## Zn2PdZr (Cmcm, No. 63)
DFT (r2SCAN) results
abs(C_Q) for Pd: 101 MHz
maximum palladium nuclear quadrupole resonance (NQR) frequency: 28.2 MHz
electric field gradient V_zz at Zn: 2.43 ×10²¹ V/m²
asymmetry parameter of the electric field gradient at Zn: 0.57
abs(C_Q) for Zn: 7.16 MHz
maximum zinc nuclear quadrupole resonance (NQR) frequency: 2.04 MHz

## HfZrTi2P2 (I4mm)
DFT (r2SCAN) results
abs(C_Q) for Zr: 25.2 MHz
maximum zirconium nuclear quadrupole resonance (NQR) frequency: 7.55 MHz
electric field gradient V_zz at Ti: -2.62 ×10²¹ V/m²
asymmetry parameter of the electric field gradient at Ti: 0.43
abs(C_Q) for Ti: 15.6 MHz
maximum titanium nuclear quadrupole resonance (NQR) frequency: 3.28 MHz

## copper barium tin sulfide (P3_121, No. 152)
DFT (r2SCAN) results
abs(C_Q) for Cu: 8.34 MHz
maximum copper nuclear quadrupole resonance (NQR) frequency: 4.35 MHz
electric field gradient V_zz at Sn: 5.67 ×10²¹ V/m²
asymmetry parameter of the electric field gradient at Sn: 0.19

## CsKLiBr3 (Cmcm)
r2SCAN+rVV10 results
abs(C_Q) for K: 1.22 MHz
maximum potassium nuclear quadrupole resonance (NQR) frequency: 0.635 MHz
electric field gradient V_zz at Li: -0.081 ×10²¹ V/m²
asymmetry parameter of the electric field gradient at Li: 0.02
abs(C_Q) for Li: 0.078 MHz
maximum lithium nuclear quadrupole resonance (NQR) frequency: 0.039 MHz

## AlPd6La (P4/mmm, No. 123)
DFT (r2SCAN) results
abs(C_Q) for Al: 2.34 MHz
maximum aluminum nuclear quadrupole resonance (NQR) frequency: 0.702 MHz

## ZnLaF5 (C2/c, No. 15)
DFT (r2SCAN) results
abs(C_Q) for Zn: 14.2 MHz
maximum zinc nuclear quadrupole resonance (NQR) frequency: 4.05 MHz

## Nb2ZrB4 (Immm, No. 71)
DFT (r2SCAN) results
abs(C_Q) for Nb: 34.1 MHz
maximum niobium nuclear quadrupole resonance (NQR) frequency: 5.69 MHz

## RbTa(PO4)2 (C2/m)
DFT (r2SCAN) results
abs(C_Q) for Ta: 546 MHz
maximum tantalum nuclear quadrupole resonance (NQR) frequency: 109 MHz
electric field gradient V_zz at P: -5.63 ×10²¹ V/m²
asymmetry parameter of the electric field gradient at P: 0.14

## TaGaSe2 (P-6m2, No. 187)
DFT (r2SCAN) results
abs(C_Q) for Ta: 846 MHz
maximum tantalum nuclear quadrupole resonance (NQR) frequency: 181 MHz
electric field gradient V_zz at Se: 2.40 ×10²¹ V/m²
asymmetry parameter of the electric field gradient at Se: 0.00

## InMnKF6 (P-31c, No. 163)
r2SCAN+U results
abs(C_Q) for Mn: 14.8 MHz
maximum manganese nuclear quadrupole resonance (NQR) frequency: 4.45 MHz
electric field gradient V_zz at In: 3.97 ×10²¹ V/m²
asymmetry parameter of the electric field gradient at In: 0.00
abs(C_Q) for In: 74.1 MHz
maximum indium nuclear quadrupole resonance (NQR) frequency: 12.3 MHz

## CrHfVO6 (P42nm)
r2SCAN+U results
abs(C_Q) for Hf: 1066 MHz
maximum hafnium nuclear quadrupole resonance (NQR) frequency: 228 MHz
electric field gradient V_zz at V: -1.14 ×10²¹ V/m²
asymmetry parameter of the electric field gradient at V: 0.82
abs(C_Q) for V: 1.43 MHz
maximum vanadium nuclear quadrupole resonance (NQR) frequency: 0.285 MHz

## AlZnCsAs2 (Cmme, No. 67)
r2SCAN+rVV10 results
abs(C_Q) for Zn: 53.8 MHz
maximum zinc nuclear quadrupole resonance (NQR) frequency: 16.1 MHz
electric field gradient V_zz at Al: 0.67 ×10²¹ V/m²
asymmetry parameter of the electric field gradient at Al: 0.37
abs(C_Q) for Al: 2.38 MHz
maximum aluminum nuclear quadrupole resonance (NQR) frequency: 0.696 MHz

## HfZrGe2 (Pmc21)
DFT (r2SCAN) results
abs(C_Q) for Zr: 7.74 MHz
maximum zirconium nuclear quadrupole resonance (NQR) frequency: 2.27 MHz

## FeGeAsO (P4/nmm, No. 129)
r2SCAN+rVV10 results
abs(C_Q) for O: 2.76 MHz
maximum oxygen nuclear quadrupole resonance (NQR) frequency: 0.825 MHz

## HfMn2Tl3Te6 (C2/m, No. 12)
r2SCAN+rVV10 results
abs(C_Q) for Hf: 88.1 MHz
maximum hafnium nuclear quadrupole resonance (NQR) frequency: 18.9 MHz

## AgZrHf2N (P4/mmm, No. 123)
DFT (r2SCAN) results
abs(C_Q) for Zr: 55.3 MHz
maximum zirconium nuclear quadrupole resonance (NQR) frequency: 16.6 MHz
electric field gradient V_zz at Ag: 1.47 ×10²¹ V/m²
asymmetry parameter of the electric field gradient at Ag: 0.00
electric field gradient V_zz at N: -0.10 ×10²¹ V/m²
asymmetry parameter of the electric field gradient at N: 0.00

## Ti4Sb2N (I4/mmm, No. 139)
DFT (r2SCAN) results
abs(C_Q) for N: 0.445 MHz
maximum nitrogen nuclear quadrupole resonance (NQR) frequency: 0.347 MHz

## ScSr2O4 (I4/mmm, No. 139)
DFT (r2SCAN) results
abs(C_Q) for Sc: 11.3 MHz
maximum scandium nuclear quadrupole resonance (NQR) frequency: 2.41 MHz

## CuC10N2H6I4Br2 (P-1, No. 2)
r2SCAN+rVV10 results
abs(C_Q) for N: 2.45 MHz
maximum nitrogen nuclear quadrupole resonance (NQR) frequency: 1.98 MHz
electric field gradient V_zz at Br: 26.6 ×10²¹ V/m²
asymmetry parameter of the electric field gradient at Br: 0.53
abs(C_Q) for Br: 199 MHz
maximum bromine nuclear quadrupole resonance (NQR) frequency: 104 MHz

## Al2BaTe4 (I422, No. 97)
r2SCAN+rVV10 results
abs(C_Q) for Al: 1.24 MHz
maximum aluminum nuclear quadrupole resonance (NQR) frequency: 0.360 MHz
electric field gradient V_zz at Te: -25.2 ×10²¹ V/m²
asymmetry parameter of the electric field gradient at Te: 0.40

## Rh3NiAs2 (Ibam, No. 72)
DFT (r2SCAN) results
abs(C_Q) for As: 55.9 MHz
maximum arsenic nuclear quadrupole resonance (NQR) frequency: 28.3 MHz

## ZnRuLa (P2_1/c, No. 14)
DFT (r2SCAN) results
abs(C_Q) for Ru: 104 MHz
maximum ruthenium nuclear quadrupole resonance (NQR) frequency: 29.3 MHz
electric field gradient V_zz at Zn: 7.49 ×10²¹ V/m²
asymmetry parameter of the electric field gradient at Zn: 0.57
abs(C_Q) for Zn: 22.1 MHz
maximum zinc nuclear quadrupole resonance (NQR) frequency: 6.28 MHz

## MgZr2Cu2 (P4/mbm)
DFT (r2SCAN) results
abs(C_Q) for Zr: 20.5 MHz
maximum zirconium nuclear quadrupole resonance (NQR) frequency: 5.61 MHz
electric field gradient V_zz at Cu: -2.37 ×10²¹ V/m²
asymmetry parameter of the electric field gradient at Cu: 0.87
abs(C_Q) for Cu: 12.6 MHz
maximum copper nuclear quadrupole resonance (NQR) frequency: 7.06 MHz

## Ga4InAg3Ca2 (P-4m2, No. 115)
DFT (r2SCAN) results
abs(C_Q) for In: 75.5 MHz
maximum indium nuclear quadrupole resonance (NQR) frequency: 12.6 MHz